First-principles data

compound & symmetry & system & functional & remark & result \\
\hline
SiC & P63mc & interstitial B at the C core of the basal 30° Shockley partial, 4H polytype, Burgers vector 1/3⟨1-100⟩, line along ⟨11-20⟩, glide plane (0001), core structure: glide set, with its core atoms paired along the line, one defect per 12.3 Å of line & r²SCAN & - & distance from B to its nearest atom (at the core, charge +1) 1.42 Å; Löwdin charge of B (at the core, charge +1) 0.29 e; distance of its best site from the core's centre (charge +1) 0.5 Å; excess Voronoi volume of its best site in the clean core (charge +1) -1.6 % \\
sinoite (Si$_2$N$_2$O) & - & Mn$_\text{Si}$ center, charge -1, spin 2, about C1 symmetry, nucleus: O with 1 Si at 1.60 Å and 1 Mn at 1.81 Å, 1.81 Å from the atom with the most spin & r2SCAN on HSE06 geometries & in a test radical the isotropic part was over 25% off the all-electron value & isotropic ¹⁷O hyperfine coupling a -3.93 MHz; axial ¹⁷O hyperfine coupling b (A∥ = a + 2b) 2.72 MHz \\
monoclinic Ga$_2$O$_3$ & - & Si$_\text{Ga}$–Li$_\text{Ga}$ center, in its lowest form at each charge & DD-r2SCAN & not checked against measurements & lowest principal value of the elastic dipole (positive if it expands the crystal) (charge -1, Fermi level at the valence band top) -4.1 eV; middle principal value of the elastic dipole (positive if it expands the crystal) (charge -1, Fermi level at the valence band top) -1.9 eV; highest principal value of the elastic dipole (positive if it expands the crystal) (charge -1, Fermi level at the valence band top) -0.4 eV \\
amorphous In-Zn oxide (In:Zn = 2:1) & - & O atom (bonded to 1 In and 3 Zn at 1.95 to 2.18 Å), defect-free, quenched sample 4 & HSE06 on r2SCAN geometries & such values missed their lab check; a learned potential made the glass & quadrupole coupling C_Q of ¹⁷O 3.02 MHz \\
phosphosilicate glass (PSG) with P:Si = 1:8 (Si$_{32}$P$_4$O$_{74}$ model) & - & reaction Si-O + CH3OH → Si-OCH3 + H-O of one molecule with one Si-O bond, at one 1.62 Å bond picked as typical, with the attacked Si bonded to 4 O, and the leaving O to 2 Si at an angle of 131° to the bond & r2SCAN on r2SCAN+rVV10 geometries & not checked against measurements; the glass is a bond-switching model & energy of the molecule beside the bond before it reacts (relative to the free gas and the empty glass) 0.05 eV \\
one added water molecule (whole or as two hydroxyls) in amorphous In-Ga-Zn oxide (In:Ga:Zn = 1:1:4) & - & - & HSE06 (relaxed in HSE06) & a learned potential made the glass; not checked against measurements, and a related check on crystals missed & standard deviation over sites beside voids of the energy as two hydroxyls less that as the whole molecule 0.40 eV \\
α-Al2O3 & R-3c & In on Al's site, net spin 1 μB at charge -1 and 0 μB at charge -2 & r²SCAN & one charge is never the lowest (negative U); this method missed its lab check & transition level above valence band (-1/-2) 6.63 eV; transition level below conduction band (-1/-2) 0.52 eV \\
reaction Si3H8* + Cl* → SiH3SiH2SiH2* + HCl* on Si-terminated PtSi(011) (axes b < a < c) precovered with 6.3 Cl per nm² & - & 1.58 nm² cell & harmonic transition-state theory on r2SCAN+rVV10//rev-vdW-DF2 & the same calculation in rev-vdW-DF2 missed its lab check on clean surfaces' barriers & log10 of the backward rate constant in s⁻¹ (300 °C, per site at unit coverages) -1.0 \\